{"formula": "MoBO4", "sg": "I-4", "xc": "r2SCAN", "ΔH_f [eV atom⁻¹]": -2.11}
{"formula": "Na2ScRuO6", "sg": "Fm-3m", "xc": "LDA", "ΔH_f [eV atom⁻¹]": -2.06}
{"formula": "Co2CuPtTi2Si6", "sg": "Pm", "xc": "r2SCAN", "remark": "doubtful: the cell's symmetry or starting geometry may have kept it from a lower structure", "ΔH_f [eV atom⁻¹]": -0.25}
{"formula": "YSnGe", "sg": "P63/mmc", "xc": "OFR2", "remark": "doubtful: it includes the strain energy of another functional's geometry", "ΔH_f [eV atom⁻¹]": -0.38}
{"formula": "C10H12Sb2O4", "sg": "P-1", "xc": "LDA", "remark": "doubtful: it includes the strain energy of another functional's geometry", "ΔH_f [eV atom⁻¹]": -0.24}
{"formula": "MgZn2Bi2", "sg": "P-3m1", "xc": "HSE06", "remark": "doubtful: it includes the strain energy of another functional's geometry", "ΔH_f [eV atom⁻¹]": -0.05}
{"formula": "TaNbN2", "sg": "Pm", "case": "Pm order with 42% unlike pairs", "xc": "SevenNet-0 (machine-learned potential)", "ΔH_f [eV atom⁻¹]": -0.93}
{"formula": "IrAgCuAl5", "sg": "P3m1", "xc": "SCAN", "remark": "doubtful: it includes the strain energy of another functional's geometry", "ΔH_f [eV atom⁻¹]": -0.44}
{"formula": "MgMnIn4Se8", "sg": "R3m", "xc": "SCAN+rVV10", "remark": "not the ground state; doubtful: it includes the strain energy of another functional's geometry", "ΔH_f [eV atom⁻¹]": -0.75}
{"formula": "ZrV3Rh12", "sg": "Im-3m", "xc": "PET-MAD-S 1.6 (machine-learned potential)", "ΔH_f [eV atom⁻¹]": -0.49}
{"formula": "ordered InSe1.25S0.75", "sg": "Cm", "case": "ordered Cm structure with 40% unlike-atom pairs", "xc": "r²SCAN+D3(BJ)", "ΔH_f [eV atom⁻¹]": -0.56}
{"formula": "ScRu2Sb2", "sg": "I4/mmm", "xc": "LDA", "remark": "doubtful: it includes the strain energy of another functional's geometry", "ΔH_f [eV atom⁻¹]": -0.07}
{"formula": "MgHgPb2As4", "sg": "I-4", "xc": "r2SCAN", "ΔH_f [eV atom⁻¹]": -0.10}
{"formula": "Ag7Cu", "sg": "Fm-3m", "xc": "HSE06", "remark": "doubtful: it includes the strain energy of another functional's geometry", "ΔH_f [eV atom⁻¹]": 0.04}
{"formula": "Ti2MoGe2Si4", "sg": "C222", "xc": "r2SCAN", "ΔH_f [eV atom⁻¹]": -0.42}
{"formula": "AgCu2AsTe4", "sg": "I-42m", "xc": "SG4", "ΔH_f [eV atom⁻¹]": 0.05}